Calculated properties

Pb2CdSeTe2 (C2/m), (100) surface, 13.0 Å film by HSE06 hybrid DFT -> mean distance to the nearest neighbour 2.880 Å, distance between the film's outermost nuclei 12.46 Å, shortest distance between two atoms 2.652 Å
Ti5AlPb2 (I4/mcm), (101) surface, 11.6 Å film by DFT-LDA (remark: doubtful: it includes the strain energy of another functional's geometry) -> surface energy 1.83 J/m2